Calculated properties

r2SCAN+rVV10 gives a substrate-free MoS$_{2}$ monolayer with sulfur vacancies on 1/16 of its top-face S sites and adsorbed C$_{2}$H$_{6}$ (adsorbed without dissociation, 0.72/nm²) (remark: not checked against measurements) an E$_{slab}$+ads − E$_{slab}$ − E$_{ads}$,free of -0.24 eV.

rev-vdW-DF2//r2SCAN+rVV10 predicts that Si$_{2}$H$_{6}$ adsorbed on hydroxylated m-ZrO$_{2}$(-111), 4.5 bridging OH nm⁻² (adsorbed without dissociation, 0.75/nm²) (remark: not checked against measurements; a bond of the surface opens) has an E$_{slab}$+ads − E$_{slab}$ − E$_{ads}$,free of -0.54 eV.

LC-ωPBE-D3(BJ)/SMD//B3LYP-D4 predicts that the aqueous Ge(OH)$_{3}$-OGeH$_{3}$ + HF + H$_{3}$O⁺ reaction (Ge–O cleavage, GeO$_{2}$ cluster model) (3 additional explicit water molecules, 1 M preassociated etchant, associative pathway) (remark: this method missed its lab check) has a Gibbs free energy barrier at 25 °C (largest rise from the reactants or any preceding minimum) of 41.8 kJ mol⁻¹ and a log10 k (Eyring, per bond, k in s⁻¹, 25 °C, 1 M preassociated etchant) of 5.5.

GGA-PBEsol predicts that the coincidence interface of Al3Sc(111) with Ta-terminated WC-type TaN(0001) (1:4 supercell match, relative rotation 0°, with the strain (-1.6% and -1.6%) applied to TaN) (remark: not checked against measurements; an idealized interface; its electronic or magnetic state is unsure) has a cleavage energy within the Al$_{3}$Sc, with the interfacial Al$_{3}$Sc layer remaining attached of 2.88 J m-2.

a mean-field microkinetic model on optB88-vdW//rev-vdW-DF2 (worse than guessing on published processes) predicts that thermal ALD of Rh on Rh(111) from Rh(EtCp)(cod), then O2, then H2 (doses: 10 Pa for 2 s then 100 Pa for 10 s then 100 Pa for 10 s, with 5 s purges, cod: 1,5-cyclooctadiene) (remark: this model missed its lab check; the model has no sink for the precursor's carbon, so any that stays limits growth; no sign that the precursor is stable) has a maximum ALD window temperature in a 50–400 °C scan of 400 °C.

r²SCAN gives Pd on Hf's site in monoclinic HfO2 (space group P21/c) (net spin 1 μB at charge -1 and 0 μB at charge -2, in a metastable form at charge -2) (remark: a lower electronic state was found; such values missed their lab check) a PL FWHM (0 K, electron capture, initial charge -1) of 0.49 eV.

r²SCAN gives migration of the As$_{\mathrm{N}}$–V$_{\mathrm{N}}$ pair in β-silicon nitride (path: the lowest for long-range travel along one line, charge +1) (remark: it may have changed its form; not checked against measurements) an E$_{m}$ at -2% biaxial (001) in-plane strain of 4.888 eV.

ωB97X-D3(BJ) gives gaseous Hf(NMe2)2 (name: bis(dimethylamido)hafnium) a distance from central Hf to ligand N of 2.002 Å and a N–Hf–N angle of 128 degrees.

optB86b-vdW on r2SCAN geometries predicts that Pt$_{\mathrm{i}}$ in dititanium nitride (space group P4$_{2}$/mnm) (remark: not checked against measurements) has a Pt defect formation energy (reference: elemental bulk Pt) of 3.47 eV.

RPA@PBEsol//r2SCAN+rVV10 gives acetylacetone (enol) adsorbed on amorphous SiO2 with 4.1 OH per nm² (coverage 0.69 per nm², intact) (remark: the same calculation in CCSD(T)-corrected RPA+rSE missed its lab check; one small patch, and a learned potential made the glass; the surface is metastable, as it has a lower form) an E$_{slab}$+ads − E$_{slab}$ − E$_{ads}$,free of -0.91 eV.

CCSD(T)//ωB97X-D3(BJ) predicts that dissociative electron attachment to gas-phase IrFCl2 yielding F⁻ and IrCl2 (remark: not checked against measurements) has a 0 K thermochemical limit for the reaction of -0.19 eV.

r²SCAN predicts that H$_{\mathrm{O}}$ in indium gallium zinc oxide (space group R3m) (ordered approximation, O position with 1 Ga + 3 Zn in the first coordination shell, net defect charge +1) has a smallest eigenvalue of the on-site force-constant matrix of H of 2.5 eV/Å², an on-site force constant of H along the intermediate principal axis of 3.0 eV/Å² and a maximum principal value of the onsite force-constant tensor Φ$_{ii}$ of the hydrogen atom of 3.1 eV/Å².

rev-vdW-DF2 predicts that the reaction SiH2Cl2* → SiHCl2* + H* on Co/Si-terminated CoSi(100) precovered with 8.5 Cl per nm² (1.17 nm² cell) (remark: this method missed its lab check on clean surfaces' barriers; the surface itself rearranges; the layer rearranges into a higher form than its reference, and a lower one may exist; the products may have a lower form, or attract; getting through the layer probably has a higher barrier; the top lies below the separated reactants or products) has a reverse E$_{a}$ relative to isolated adsorbed products of -0.19 eV.

DD-r2SCAN gives B$_{\mathrm{C}}$ in 4H-silicon carbide (most stable configuration of each charge state) (remark: not checked against measurements) an Ω$_{rel}$ for q = -1 with E$_{F}$ at the valence-band maximum of 5.3 Å³, a V$_{rel}$ (q = -1, E$_{F}$ = CBM) of 4.8 Å³, a formation energy shift per percent of tensile biaxial (001) strain, q = -1, at E$_{F}$ = E$_{V}$ of -109 meV/% and a strain derivative of the defect formation energy under uniaxial tension along [100], charge state -1, Fermi level at the VBM of -43 meV/%.

HSE predicts that the (Si$_{\mathrm{Hf}}$–N$_{\mathrm{O}}$) defect complex in ordered Hf$_{0.5}$Zr$_{0.5}$O$_{2}$ (space group Pc) (atomically ordered alloy, global-minimum geometry for each charge state q) (remark: not checked against measurements) has a lowest principal value of the elastic dipole tensor for q = +3, E$_{F}$ = E$_{VBM}$ (positive = expansive) of -8.5 eV, an elastic dipole P$_{mid}$ (intermediate eigenvalue, positive for outward expansion of the crystal), charge +3, E$_{F}$ = VBM of -0.3 eV and a P$_{max}$(q = +3, E$_{F}$ = E$_{VBM}$), largest eigenvalue of the elastic dipole tensor (positive = expansion) of 2.7 eV.

a mean-field microkinetic model on RPBE//rev-vdW-DF2 (worse than guessing on published processes) predicts that thermal ALD of Ru on Ru(0001) from RuO4, then NH3, then H2 (doses: 10 Pa for 2 s then 100 Pa for 10 s then 100 Pa for 10 s, with 5 s purges) (remark: this model missed its lab check) has a lower bound of the atomic layer deposition temperature window, scanned over 50–400 °C of 175 °C and a maximum ALD window temperature in a 50–400 °C scan of 375 °C.

ωB97M-V/SMD//B3LYP-D4 predicts that the Si(NH$_{2}$)$_{2}$F-NHSiH$_{3}$ + H2O reaction in aqueous solution (H$_{2}$PO$_{4}$⁻-assisted Si–N cleavage, silicon nitride cluster model) (1 M etchant, 3 more waters treated explicitly, associative channel) (remark: this method missed its lab check) has an electronic energy of the adduct (third intermediate) referenced to the infinitely separated reactants of -95.2 kJ mol⁻¹, an electronic energy of TS4 (H transfer) relative to the separated reactants of -83.0 kJ mol⁻¹, an electronic energy of the fourth intermediate (an adduct) with respect to the isolated reactants of -99.7 kJ mol⁻¹, an electronic energy of the fifth transition state relative to the separated reactants (Si-O forms) of -83.9 kJ/mol, an electronic energy change from the separated reactants to the fifth intermediate (an adduct) of -99.2 kJ mol⁻¹ and an electronic energy of the sixth transition state relative to the separated reactants (H transfer) of -96.9 kJ/mol.

r²SCAN predicts that Si_Y–V_Y defect complex in yttrium monosilicide (space group Cmcm) (remark: not checked against measurements) has a binding energy of the complex (Y vacancy and Si on Y's site, energy cost of separating the pair) of 0.25 eV.

HSE06+rVV10 on r2SCAN+rVV10 geometries gives single Cr atom on unsupported graphene with one V_C point defect (remark: the same calculation in r2SCAN+rVV10 missed its lab check) an E$_{b}$ at the lowest-energy site, relative to the free atom (positive = bound) of 5.61 eV, a ΔE$_{TS}$ for atom permeation, referenced to the gas-phase atom of -2.20 eV, an energy relative to an adatom on the pristine sheet at its deepest site of -5.35 eV and a ΔE$_{TS}$ for passing through the sheet (ref. adatom on pristine sheet) of -1.95 eV.

PBEsol molecular dynamics predicts that one impact of a neutral 14 eV Ar atom on graphite (0001) (incident angle 60° (0° = normal), undeflected path 1.38 Å from one C and 1.31 Å from a second, both in the topmost layer, sample at 0 K) (remark: not checked against measurements; one trajectory, not a mean) has a number of substrate bonds left broken of 0.00.

r²SCAN predicts that a Zn atom (bonded to 4 O; 3.89 Å from the defect) at an O vacancy (charge +2; the missing O was bonded to 1 In and 3 Zn; nearest metals Zn at 1.7 Å, In at 2.0 Å, Zn at 2.6 Å, Zn at 3.1 Å and Zn at 3.2 Å) in amorphous indium zinc oxide with an atomic In:Zn ratio of 1:3 (remark: such values missed their lab check; a learned potential made the glass) has a ⁶⁷Zn quadrupolar coupling constant C_Q of 29.5 MHz and a quadrupolar asymmetry parameter η$_{Q}$ of 0.62.

harmonic transition-state theory on rev-vdW-DF2 predicts that the reaction NH2* → NH* + H* on Ir(111) (remark: this method missed its lab check on barriers) has a log10 k$_{fwd}$ (s⁻¹) at 200 °C of 3.8, a log10 k$_{fwd}$ (s⁻¹) at 300 °C of 5.5, a log10 k$_{fwd}$ (s⁻¹) at 400 °C of 6.7 and a log10 k$_{b}$ (s⁻¹ per site, unit coverages) at 300 °C of 2.3.

r2SCAN with HSE06 band edges predicts that Pt$_{\mathrm{i}}$ in gallium nitride (atoms exchanged with reservoirs of the pure elements) (remark: a lower state may be missing; not checked against measurements) has a formation energy with the Fermi level at midgap of 7.05 eV and a favored charge state for the Fermi level at the gap center of 0.00 e.

rev-vdW-DF2//r2SCAN+rVV10 gives the reaction Al(C2H5)2* + F* → Al vacancy + AlF(C2H5)2(g) at a top Al atom (originally bonded to 5 F) on amorphous AlF$_{3}$ (lateral cell area of 1.39 nm²) (remark: not checked against measurements; a state may be metastable; one site of one small amorphous model) an energy change on desorption of the etch product of 2.68 eV.